Simulation summary

The (12-30) surface of ReOs3Ir3 in P63/m was studied in DFT (r2SCAN), where its work function equals 5.22 eV.
rhombohedral Cs2InGaF6 in R3, No. 146 was studied in DFT (r2SCAN), where its volume equals 20.6 Å³ per atom.
Bi2MgTe4 in C2/m was studied in r²SCAN+rVV10, where its bulk modulus equals 37 GPa.
Within DFT (r2SCAN), tetragonal W4ReAlSi4 in P4/nmm, No. 129 is found to have a bulk modulus of 252 GPa.
Within DFT (r2SCAN), hexagonal NbCuSi in P-62m, No. 189 is found to have a volume of 14.0 Å³ per atom.
orthorhombic Ba3BiO5 in Pmn21, No. 31 was studied in r²SCAN+rVV10, where its volume equals 18.7 Å³ per atom.
a (10-1)-oriented monoclinic KCuHfSe3 surface in P21/m, No. 11 was studied in DFT (r2SCAN), where its surface energy equals 0.34 J/m².
monoclinic Pt14CuGe in P2, No. 3 was studied in DFT (r2SCAN), where its formation energy equals -0.08 eV per atom.
Within DFT (r2SCAN), a (10-1)-oriented triclinic Ba15GdMnSc15O40 surface in P1, No. 1 (remark: may be polar) is found to have a surface energy of 1.02 J/m².
Within DFT (r2SCAN), orthorhombic YAu3Zn2 in Cmmm, No. 65 is found to have a magnetic moment of 0.00 μB per atom.
Within DFT (r2SCAN), the (01-18) surface of Ti2V2Mn3Co in R-3m is found to have a surface energy of 2.11 J/m².
rhombohedral (H3O)SbTe3O12 in R3m, No. 160 was studied in the study of doping limits (r²SCAN, against HSE06's band edges), where its p-type doping limit above the valence-band top equals 1.87 eV.
Within r²SCAN+rVV10, tetragonal PbGd4Se3 in I4/mmm, No. 139 is found to have a density of 8.48 g/cm³, an energy above competing phases of 3 meV/atom, a cohesive energy of 5.27 eV/atom and a states at Fermi level of 0.38 per eV per atom.
Within DFT (r2SCAN), Ti2Co3Si in R-3m is found to have a magnetic moment of 0.00 μB per atom.
Within DD-RSH-CAM with spin-orbit coupling, rhombohedral TlCd3TiTa3O14 in R-3m, No. 166 is found to have a calculated excess of the least direct gap over the band gap by DD-RSH-CAM of 0.26 eV.
Zn2SnSiAs4 in I-4 was studied in DFT (r2SCAN), where its density equals 5.14 g/cm³, its energy above competing phases equals 7 meV/atom and its cohesive energy equals 3.06 eV/atom.